DFT results

compound & space group & case & functional & transition-state nickel magnetic moment [μ_B] & saddle-point relaxation volume [Å^3] & shortest Ni-Al interatomic distance at the saddle point [angstrom] & shortest Ni-V interatomic distance at the saddle point [angstrom] \\
\hline
V2AlC & P63/mmc & Ni migration by the vacancy mechanism, on Al's site, paired with a vacancy of Al & r2SCAN meta-GGA & 0.33 & -2.0 & 2.36 & 2.41 \\